Calculations on trimethylaluminium adsorbed on a full inhibitor layer of acetic acid (bound by AcOH → C2H3O2* + ½ H2; 7.4 per nm²) on clean W(110) surface (1.48 nm² cell, gas at 10 Pa) with transition-state theory on optB88-vdW//r²SCAN+rVV10 (remark: not checked against measurements; with estimated vibrations) yield a common logarithm of the fraction of sites occupied by the intact molecule at equilibrium at 250 °C, disregarding reactions of -2.8.
With transition-state theory on r²SCAN+rVV10, we obtain for chlorotrimethylsilane adsorbed on clean Ru(0001) surface (1.01 nm² cell, gas at 10 Pa) a common logarithm of the fraction of sites occupied by the intact molecule at equilibrium at 250 °C, disregarding reactions of -4.0.
Calculations on (ethylcyclopentadienyl)(pyrrolyl)ruthenium adsorbed on a full inhibitor layer of acetic acid (bound by AcOH + OH* → C2H3O2* + H2O; 3.4 per nm²) on amorphous SiO$_{2}$ with 4.1 OH/nm² (1.45 nm² cell, gas at 10 Pa) with transition-state theory on r²SCAN+rVV10 (remark: not checked against measurements; one patch of a glass that a learned potential made; the slab has a lower form; with estimated vibrations) yield a common logarithm of the fraction of sites occupied by the intact molecule at equilibrium at 250 °C, disregarding reactions of -7.6.
Calculations on bis(tert-butylimido)bis(dimethylamido)molybdenum adsorbed on a full inhibitor layer of acetic acid (bound by AcOH + NH2* → C2H3O2* + NH3; 4.3 per nm²) on amorphous Si3N4 with 4.3 NH2 and 4.3 NH per nm² (1.16 nm² cell, gas at 10 Pa) with transition-state theory on r²SCAN+rVV10 (remark: not checked against measurements; crowded by its periodic images; one patch of a glass that a learned potential made; the slab has a lower form; with estimated vibrations) yield a common logarithm of the fraction of sites occupied by the intact molecule at equilibrium at 250 °C, disregarding reactions of -7.6.
Calculations on Hf(NO3)4 adsorbed on clean Co(0001) surface (0.84 nm² cell, gas at 10 Pa) with transition-state theory on r²SCAN+rVV10 (remark: a lower, reacted state exists) yield a common logarithm of the fraction of sites occupied by the intact molecule at equilibrium at 250 °C, disregarding reactions of 0.0.
Calculations on tricarbonyl(2,3-dimethylbutadiene)ruthenium adsorbed on Si(100)-2×1:Cl, with a single Cl on every dimer atom (1.18 nm² cell, gas at 10 Pa) with transition-state theory on HSE06-D3(BJ)//r²SCAN+rVV10 (remark: not checked against measurements) yield a common logarithm of the fraction of sites occupied by the intact molecule at equilibrium at 250 °C, disregarding reactions of -9.3.
Calculations on MoO2Cl2 adsorbed on a full inhibitor layer of butyl(dimethylamino)dimethylsilane (bound by SiMe2(nBu)(NMe2) → SiC8H20N* + ½ H2; 2.0 per nm²) on clean Mo(110) surface (1.54 nm² cell, gas at 10 Pa) with transition-state theory on r²SCAN+rVV10 (remark: not checked against measurements; the adsorbed precursor is ionized, so this holds only at about one per cell; with estimated vibrations) yield a common logarithm of the fraction of sites occupied by the intact molecule at equilibrium at 400 °C, disregarding reactions of -4.3.
With transition-state theory on r²SCAN+rVV10, we obtain for tetrakis(dimethylamido)hafnium adsorbed on a full inhibitor layer of acetylacetone (enol) (bound by Hacac → C5H7O2* + ½ H2; 2.4 per nm²), less one molecule per cell, on bare Pt(111) (1.67 nm² cell, gas at 10 Pa) (remark: not checked against measurements; with estimated vibrations) a common logarithm of the fraction of sites occupied by the intact molecule at equilibrium at 250 °C, disregarding reactions of -3.2.
Calculations on methoxo(methyl)bis(methylcyclopentadienyl)hafnium adsorbed on a full inhibitor layer of 3-hexyne (bound by hexyne → C6H9* + ½ H2; 2.7 per nm²), less one molecule per cell, on clean Cu(111) surface (1.48 nm² cell, gas at 10 Pa) with transition-state theory on optB88-vdW//r²SCAN+rVV10 (remark: not checked against measurements; with estimated vibrations) yield a common logarithm of the fraction of sites occupied by the intact molecule at equilibrium at 250 °C, disregarding reactions of -4.5.
With transition-state theory on rev-vdW-DF2//r²SCAN+rVV10, we obtain for MoCl5 adsorbed on a full inhibitor layer of butanethiol (bound by BuSH + OH* → C4H9S* + H2O; 4.1 per nm²), less one molecule per cell, on model native oxide of W: a-WO$_{3}$, 4.1 OH nm⁻² (1.46 nm² cell, gas at 10 Pa) (remark: not checked against measurements; one patch of a glass that a learned potential made; with estimated vibrations) a common logarithm of the fraction of sites occupied by the intact molecule at equilibrium at 400 °C, disregarding reactions of -4.9.
Calculations on ethanol adsorbed on hydroxylated monoclinic ZrO2(-111), with 4.5 bridging OH per nm² (1.33 nm² cell, gas at 10 Pa) with transition-state theory on ωB97M-V//r²SCAN+rVV10 (remark: not checked against measurements; includes a rearrangement of the surface) yield a common logarithm of the fraction of sites occupied by the intact molecule at equilibrium at 250 °C, disregarding reactions of -0.5.
With transition-state theory on r²SCAN+rVV10, we obtain for TiCl4 adsorbed on a full inhibitor layer of acetylacetone (enol) (bound by Hacac → C5H7O2* + ½ H2; 3.4 per nm²) on clean TiN(100) (1.78 nm² cell, gas at 10 Pa) (remark: not checked against measurements; the adsorbed precursor is ionized, so this holds only at about one per cell; with estimated vibrations) a common logarithm of the fraction of sites occupied by the intact molecule at equilibrium at 250 °C, disregarding reactions of -3.3.